compound & space group & method & remark & min. optical phonon freq. at Γ (imag. as negative) [1/cm] \\
\hline
FeCoPd2B4 & Pm & SevenNet-l3i5 (machine-learned potential) & doubtful: it relaxed to a cell whose proportions differ from the given one's by over 8% & 107.6 \\